Calculated properties

## amorphous gallium zinc oxide with an atomic Ga:Zn ratio of 2:1, O atom (bonded to 2 Ga and 2 Zn; to 2 Ga and 1 Zn without the defect; 3.05 Å from the defect) at interstitial H (charge -1; as a hydroxyl; nearest metals Ga at 2.5 Å, Ga at 2.5 Å, Ga at 2.6 Å, Ga at 3.0 Å and Ga at 3.1 Å)
r2SCAN meta-GGA results
remark: not checked against measurements; a learned potential made the glass; metals trap two of the electrons; includes a lasting rearrangement of the glass; without the cell's charged background, about 0.2 eV higher per unit of positive charge; with the core hole its sign may differ
initial-state oxygen 1s core-electron binding energy minus its mean value in the film without defects: -0.69 eV
initial-state oxygen 1s core-electron binding energy minus that of the same atom without the defect: -0.49 eV

## amorphous In-Zn oxide (In:Zn = 1:2), O atom (bonded to 2 In and 2 Zn; 3.09 Å from the defect) at an O vacancy (charge 0; the missing O was bonded to 1 In and 3 Zn; nearest metals Zn at 1.5 Å, Zn at 1.7 Å, Zn at 1.8 Å, In at 2.8 Å and In at 2.9 Å)
r2SCAN meta-GGA results
remark: not checked against measurements; a learned potential made the glass; with the core hole its sign may differ
initial-state oxygen 1s core-electron binding energy minus its mean value in the film without defects: 0.11 eV
initial-state oxygen 1s core-electron binding energy minus that of the same atom without the defect: 0.17 eV

## amorphous In-Ga-Zn oxide (In:Ga:Zn = 3:2:1), O atom (bonded to 1 In and 2 Ga; 3.03 Å from the defect) at an O vacancy holding two H (charge +2; as one H on metal and a hydroxyl; the missing O was bonded to 1 In, 1 Ga and 1 Zn; nearest metals Zn at 1.9 Å, Ga at 1.9 Å, In at 2.3 Å, Ga at 3.3 Å and In at 3.7 Å)
r2SCAN meta-GGA results
remark: not checked against measurements; a learned potential made the glass; without the cell's charged background, about 0.2 eV higher per unit of positive charge; with the core hole its sign may differ
initial-state oxygen 1s core-electron binding energy minus its mean value in the film without defects: 0.48 eV
initial-state oxygen 1s core-electron binding energy minus that of the same atom without the defect: 0.18 eV

## amorphous mixed oxide of indium, gallium and zinc in the atomic proportions 1:3:6, O atom (bonded to 1 In and 3 Zn; 3.05 Å from the defect) at an O vacancy holding two H (charge 0; as two H on metals; the missing O was bonded to 4 Zn; nearest metals Zn at 1.8 Å, Zn at 2.1 Å, Zn at 2.4 Å, Zn at 2.8 Å and Ga at 3.4 Å)
r2SCAN meta-GGA results
remark: not checked against measurements; a learned potential made the glass; with the core hole its sign may differ
initial-state oxygen 1s core-electron binding energy minus its mean value in the film without defects: 0.34 eV
initial-state oxygen 1s core-electron binding energy minus that of the same atom without the defect: 0.10 eV

## amorphous indium gallium oxide with an atomic In:Ga ratio of 1:2, O atom (bonded to 2 In and 1 Ga; 3.72 Å from the defect) at an O vacancy holding one H (charge -1; as H on metal; the missing O was bonded to 2 In and 1 Ga; nearest metals Ga at 1.6 Å, In at 2.4 Å, In at 2.5 Å, Ga at 3.2 Å and Ga at 3.4 Å)
r2SCAN meta-GGA results
remark: not checked against measurements; a learned potential made the glass; metals trap two of the electrons, and in HSE06 such forms are almost never as stable as charge +1; includes a lasting rearrangement of the glass; without the cell's charged background, about 0.2 eV higher per unit of positive charge; with the core hole its sign may differ
initial-state oxygen 1s core-electron binding energy minus its mean value in the film without defects: -0.71 eV
initial-state oxygen 1s core-electron binding energy minus that of the same atom without the defect: -0.07 eV

## amorphous indium gallium oxide with an atomic In:Ga ratio of 3:1, O atom (bonded to 4 In; 3.73 Å from the defect) at interstitial H (charge -1; as a hydroxyl; nearest metals Ga at 2.3 Å, In at 2.7 Å, In at 2.8 Å, In at 2.9 Å and In at 3.1 Å)
r2SCAN meta-GGA results
remark: not checked against measurements; a learned potential made the glass; metals trap two of the electrons, and in HSE06 such forms are almost never as stable as charge +1; includes a lasting rearrangement of the glass; without the cell's charged background, about 0.2 eV higher per unit of positive charge; with the core hole its sign may differ
initial-state oxygen 1s core-electron binding energy minus its mean value in the film without defects: 0.08 eV
initial-state oxygen 1s core-electron binding energy minus that of the same atom without the defect: -0.01 eV

## amorphous mixed oxide of indium, gallium and zinc in the atomic proportions 2:3:1, O atom (bonded to 2 Ga; 3.34 Å from the defect) at interstitial H (charge +1; as a hydroxyl; nearest metals Ga at 2.5 Å, In at 2.7 Å, In at 2.9 Å, Zn at 3.1 Å and Ga at 3.1 Å)
r2SCAN meta-GGA results
remark: not checked against measurements; a learned potential made the glass; without the cell's charged background, about 0.2 eV higher per unit of positive charge; with the core hole its sign may differ
initial-state oxygen 1s core-electron binding energy minus its mean value in the film without defects: -0.55 eV
initial-state oxygen 1s core-electron binding energy minus that of the same atom without the defect: 0.08 eV

## amorphous In-Ga-Zn oxide (In:Ga:Zn = 2:1:2), O atom (neighbours Ga at 1.81 Å (which has 4 O), Zn at 2.00 Å (4 O), In at 2.11 Å (5 O)), defect-free, quenched sample 6
r2SCAN meta-GGA results
remark: not checked against measurements; a learned potential made the glass
initial-state oxygen 1s core-electron binding energy minus its mean value in the film without defects: -0.39 eV

## amorphous mixed oxide of indium, gallium and zinc in the atomic proportions 2:1:3, O atom (bonded to 1 In, 2 Ga and 1 Zn; 3.18 Å from the defect) at interstitial H (charge -1; as a hydroxyl; nearest metals Zn at 2.5 Å, Zn at 2.5 Å, In at 2.7 Å, Ga at 2.7 Å and Zn at 3.2 Å)
r2SCAN meta-GGA results
remark: not checked against measurements; a learned potential made the glass; it may ionize in a larger cell; metals trap two of the electrons, and in HSE06 such forms are almost never as stable as charge +1; without the cell's charged background, about 0.2 eV higher per unit of positive charge; with the core hole its sign may differ
initial-state oxygen 1s core-electron binding energy minus its mean value in the film without defects: 0.07 eV
initial-state oxygen 1s core-electron binding energy minus that of the same atom without the defect: -0.23 eV

## amorphous indium zinc oxide with an atomic In:Zn ratio of 1:1, O atom (bonded to 3 In and 1 Zn; 3.17 Å from the defect) at an O vacancy holding two H (charge +2; as one H on metal and a hydroxyl; the missing O was bonded to 3 In and 1 Zn; nearest metals Zn at 1.8 Å, In at 2.2 Å, In at 2.3 Å, In at 2.8 Å and In at 3.0 Å)
r2SCAN meta-GGA results
remark: not checked against measurements; a learned potential made the glass; without the cell's charged background, about 0.2 eV higher per unit of positive charge; with the core hole its sign may differ
initial-state oxygen 1s core-electron binding energy minus its mean value in the film without defects: 0.54 eV
initial-state oxygen 1s core-electron binding energy minus that of the same atom without the defect: 0.11 eV

## amorphous indium gallium oxide with an atomic In:Ga ratio of 1:5, O atom (bonded to 3 Ga; 2.99 Å from the defect) (the lower in shift of 2 such) at an O vacancy holding one H (charge +1; as H on metal; the missing O was bonded to 1 In and 2 Ga; nearest metals Ga at 2.0 Å, In at 2.1 Å, Ga at 3.0 Å, Ga at 3.1 Å and Ga at 3.6 Å)
r2SCAN meta-GGA results
remark: not checked against measurements; a learned potential made the glass; without the cell's charged background, about 0.2 eV higher per unit of positive charge; with the core hole its sign may differ
initial-state oxygen 1s core-electron binding energy minus its mean value in the film without defects: 0.59 eV
initial-state oxygen 1s core-electron binding energy minus that of the same atom without the defect: 0.07 eV

## amorphous Ga-Zn oxide (Ga:Zn = 5:1), O atom (bonded to 2 Ga and 1 Zn; 3.70 Å from the defect) at interstitial H (charge +1; as a hydroxyl; nearest metals Ga at 2.4 Å, Ga at 2.5 Å, Ga at 2.9 Å, Ga at 3.1 Å and Zn at 3.3 Å)
r2SCAN meta-GGA results
remark: not checked against measurements; a learned potential made the glass; without the cell's charged background, about 0.2 eV higher per unit of positive charge; with the core hole its sign may differ
initial-state oxygen 1s core-electron binding energy minus its mean value in the film without defects: -0.16 eV
initial-state oxygen 1s core-electron binding energy minus that of the same atom without the defect: 0.08 eV

## amorphous gallium zinc oxide with an atomic Ga:Zn ratio of 1:1, O atom (bonded to 2 Ga and 1 Zn; 3.33 Å from the defect) at an O vacancy holding two H (charge +2; as one H on metal and a hydroxyl; the missing O was bonded to 2 Ga and 1 Zn; nearest metals Ga at 1.5 Å, Zn at 2.4 Å, Ga at 2.5 Å, Zn at 3.1 Å and Zn at 3.3 Å)
r2SCAN meta-GGA results
remark: not checked against measurements; a learned potential made the glass; without the cell's charged background, about 0.2 eV higher per unit of positive charge; with the core hole its sign may differ
initial-state oxygen 1s core-electron binding energy minus its mean value in the film without defects: -0.52 eV
initial-state oxygen 1s core-electron binding energy minus that of the same atom without the defect: 0.18 eV

## amorphous Ga2O3, O atom (bonded to 3 Ga; 3.89 Å from the defect) at interstitial H (charge -1; as H on metal; nearest metals Ga at 1.7 Å, Ga at 1.9 Å, Ga at 2.8 Å, Ga at 3.2 Å and Ga at 3.3 Å)
r2SCAN meta-GGA results
remark: not checked against measurements; a learned potential made the glass; usually not the lowest form at this charge; without the cell's charged background, about 0.2 eV higher per unit of positive charge; with the core hole its sign may differ
initial-state oxygen 1s core-electron binding energy minus its mean value in the film without defects: 0.42 eV
initial-state oxygen 1s core-electron binding energy minus that of the same atom without the defect: -0.08 eV

## amorphous mixed oxide of indium, gallium and zinc in the atomic proportions 3:1:1, O atom (bonded to 4 In; 3.94 Å from the defect) at interstitial H (charge -1; as H on metal; nearest metals Zn at 1.6 Å, In at 1.9 Å, In at 2.3 Å, Zn at 3.0 Å and Zn at 3.5 Å)
r2SCAN meta-GGA results
remark: not checked against measurements; a learned potential made the glass; usually not the lowest form at this charge; without the cell's charged background, about 0.2 eV higher per unit of positive charge; with the core hole its sign may differ
initial-state oxygen 1s core-electron binding energy minus its mean value in the film without defects: -0.25 eV
initial-state oxygen 1s core-electron binding energy minus that of the same atom without the defect: -0.09 eV

## low-density amorphous InGaZnO4 (5.53 g/cm³), O atom (bonded to 1 Ga and 2 Zn; 2.67 Å from the defect) at an O vacancy with one H 2.7 Å away (charge -1; as H on metal; the missing O was bonded to 1 Ga and 2 Zn; the metals nearest to the vacant site are Ga at 1.4 Å, Zn at 1.8 Å, Ga at 2.9 Å, Zn at 3.4 Å and Ga at 3.7 Å)
r2SCAN meta-GGA results
remark: not checked against measurements; a learned potential made the glass; metals trap two of the electrons, and in HSE06 such forms are almost never as stable as charge +1; without the cell's charged background, about 0.2 eV higher per unit of positive charge; with the core hole its sign may differ
initial-state oxygen 1s core-electron binding energy minus its mean value in the film without defects: -0.46 eV
initial-state oxygen 1s core-electron binding energy minus that of the same atom without the defect: -0.45 eV